First-principles data

V3PN in Cmcm, compare: mixture; RPBE; bandgap computed using the RPBE functional: 0.00 eV [experimental value: band gap 0 eV (filled Re3B type, a metal, no gap)]
CaNiIn4 in Cmcm, compare: mixture; RPBE; bandgap computed using the RPBE functional: 0.00 eV